[TM] MnFe3Co4Ni8 (#25): density of electronic states g(E) within roughly 0.4 eV on either side of the Fermi level = 0.757 states/eV per atom, spin polarization P close to the Fermi level = -31.01 %, largest local spin magnetic moment μ_spin = 3.241 Bohr magnetons